Ti₄W (space group I4/m, No. 87) was studied in HSE03, where its computed energy band gap equals 0.00 eV.